Compound  Symmetry  System  Functional  Result
hafnium titanium nitride HfTi7N4  Imm2  neutral missing nitrogen atom (site 3 of 3), calculated in a cell of 36 atoms  HSE06 hybrid DFT  density of states within about 0.4 eV of the Fermi level 0.382 states/eV per atom
6H-ZnS  P63mc  Hg substituting for Zn (site 1 of 3), 4.17% Hg  HSE06 hybrid DFT  lattice constant a 3.850 Å; lattice constant c 18.88 Å; mean distance from the doped site to its 4 nearest neighbours 2.509 Å; change in volume per atom 1.126 %
In6P2As3Sb  P3m1  neutral missing indium atom (site 4 of 6), calculated in a cell of 36 atoms  r2SCAN+SOC  density of states within about 0.4 eV of the Fermi level 0.342 states/eV per atom
tantalum selenide Ta2Se  P4/nmm  sodium incorporated on the tantalum sublattice (13-fold site), 1 in every 16 substituted  rMS-RPBEl  density of states within about 0.4 eV of the Fermi level 0.453 states/eV per atom